LAK on r²SCAN geometries gives an O atom (bonded to 4 In; 2.87 Å from the defect) at an O vacancy (charge +2; the missing O was bonded to 3 In; nearest metals In at 2.3 Å, In at 2.7 Å, In at 2.8 Å, Zn at 2.9 Å and Zn at 3.0 Å) in amorphous indium-zinc oxide (2:1 In:Zn) (remark: such values missed their lab check; a learned potential made the glass; includes a lasting rearrangement of the glass) an oxygen-17 quadrupolar coupling C_Q of -3.53 MHz. HSE06 on r²SCAN geometries gives an O atom (bonded to 3 Ga; 2.83 Å from the defect) (the lower in coupling of 2 such) at an O vacancy holding one H (charge -1; as H on metal; the missing O was bonded to 2 Ga and 1 Zn; nearest metals Ga at 1.6 Å, Ga at 1.6 Å, Zn at 2.3 Å, Ga at 2.9 Å and Ga at 3.1 Å) in amorphous gallium-zinc oxide (5:1 Ga:Zn) (remark: such values missed their lab check; a learned potential made the glass; metals trap two of the electrons) an oxygen-17 quadrupolar coupling C_Q of 5.80 MHz. HSE06 on r²SCAN geometries gives an O atom (bonded to 2 Ga and 1 Zn; 2.88 Å from the defect) at an O vacancy with one H 3.4 Å away (charge +1; as H on metal; the missing O was bonded to 2 Ga and 1 Zn; the metals nearest to the vacant site are Ga at 1.7 Å, Ga at 2.0 Å, Zn at 2.1 Å, Ga at 3.3 Å and Zn at 3.4 Å) in amorphous gallium-zinc oxide (2:1 Ga:Zn) (remark: such values missed their lab check; a learned potential made the glass) an oxygen-17 quadrupolar coupling C_Q of 4.98 MHz. HSE06 on r²SCAN geometries predicts that an O atom (bonded to 2 In, 1 Ga and 1 Zn; 3.52 Å from the defect) at an O vacancy holding two H (charge 0; as two H on metals; the missing O was bonded to 1 In and 2 Ga; nearest metals Ga at 1.8 Å, In at 2.2 Å, Ga at 2.4 Å, Ga at 3.4 Å and Ga at 3.8 Å) in a-In–Ga–Zn–O with cation ratio In:Ga:Zn = 2:3:1 (remark: such values missed their lab check; a learned potential made the glass) has an oxygen-17 quadrupolar coupling C_Q of -2.67 MHz. HSE06 on r²SCAN geometries gives an O atom (neighbours Ga at 1.87 Å (which has 4 O), Ga at 1.97 Å (4 O), In at 2.27 Å (5 O), In at 2.47 Å (6 O); 1.48 Å from the defect) at an O vacancy (charge +2; the missing O was bonded to 3 Ga; nearest metals Ga at 1.6 Å, Ga at 2.0 Å, Ga at 2.1 Å, In at 2.9 Å and Ga at 3.6 Å) in amorphous In-Ga oxide (In:Ga = 1:5) (remark: such values missed their lab check; a learned potential made the glass) an oxygen-17 quadrupolar coupling C_Q of 4.87 MHz and an asymmetry parameter of the nuclear quadrupole interaction of 0.55. LAK on r²SCAN geometries gives an O atom (bonded to 1 In and 2 Ga; 3.85 Å from the defect) at an O vacancy (charge +2; the missing O was bonded to 1 Ga and 3 Zn; nearest metals Zn at 2.2 Å, Ga at 2.3 Å, Zn at 2.5 Å, Zn at 2.6 Å and Ga at 3.1 Å) in a-In–Ga–Zn–O with cation ratio In:Ga:Zn = 1:3:6 (remark: such values missed their lab check; a learned potential made the glass; includes a lasting rearrangement of the glass) an oxygen-17 quadrupolar coupling C_Q of 4.46 MHz. LAK on r²SCAN geometries gives an O atom (bonded to 3 Ga and 1 Zn; 3.92 Å from the defect) at an O vacancy holding one H (charge -1; as H on metal; the missing O was bonded to 3 Ga and 1 Zn; nearest metals Ga at 1.5 Å, Ga at 1.8 Å, Zn at 2.2 Å, Ga at 2.4 Å and Zn at 3.4 Å) in a-In–Ga–Zn–O with cation ratio In:Ga:Zn = 1:4:1 (remark: such values missed their lab check; a learned potential made the glass; it may ionize in a larger cell; metals trap two of the electrons, and in HSE06 such forms are almost never as stable as charge +1) an oxygen-17 quadrupolar coupling C_Q of -3.20 MHz. LAK on r²SCAN geometries predicts that an O atom (bonded to 2 In and 1 Ga; 2.47 Å from the defect) at an O vacancy (charge 0; the missing O was bonded to 3 Ga; nearest metals Ga at 1.5 Å, Ga at 1.6 Å, Ga at 2.4 Å, In at 3.4 Å and Ga at 3.4 Å) in amorphous indium-gallium oxide (1:1 In:Ga) (remark: such values missed their lab check; a learned potential made the glass; the sign means little, as η is near 1) has an oxygen-17 quadrupolar coupling C_Q of 3.41 MHz. LAK on r²SCAN geometries gives an O atom (bonded to 1 In, 1 Ga and 2 Zn; to 1 In, 1 Ga and 1 Zn without the defect; 3.91 Å from the defect) at an O vacancy holding two H (charge 0; as two H on metals; the missing O was bonded to 2 Ga and 1 Zn; nearest metals Ga at 1.7 Å, Zn at 2.6 Å, Ga at 2.6 Å, Ga at 3.1 Å and Ga at 3.1 Å) in amorphous In-Ga-Zn oxide (In:Ga:Zn = 1:2:1) (remark: such values missed their lab check; a learned potential made the glass; includes a lasting rearrangement of the glass) an oxygen-17 quadrupolar coupling C_Q of 4.26 MHz. HSE06 on r²SCAN geometries predicts that an O atom (bonded to 1 Ga and 2 Zn; 2.88 Å from the defect) at interstitial H (charge -1; as H on metal; nearest metals Zn at 1.6 Å, Zn at 1.7 Å, Zn at 3.1 Å, Zn at 3.5 Å and Ga at 3.5 Å) in amorphous gallium-zinc oxide (1:5 Ga:Zn) (remark: such values missed their lab check; a learned potential made the glass; usually not the lowest form at this charge; includes a lasting rearrangement of the glass) has an oxygen-17 quadrupolar coupling C_Q of 5.72 MHz. HSE06 on r²SCAN geometries predicts that an O atom (bonded to 2 In and 1 Ga at 1.84 to 2.11 Å) in amorphous In-Ga oxide (In:Ga = 2:1) (defect-free, quenched sample 3) (remark: such values missed their lab check; a learned potential made the glass; the sign means little, as η is near 1) has an oxygen-17 quadrupolar coupling C_Q of -4.27 MHz. HSE06 on r²SCAN geometries predicts that an O atom (bonded to 3 In at 2.08 to 2.14 Å) in a-In–Ga–Zn–O with cation ratio In:Ga:Zn = 4:1:1 (defect-free, quenched sample 5) (remark: such values missed their lab check; a learned potential made the glass) has an oxygen-17 quadrupolar coupling C_Q of 4.48 MHz.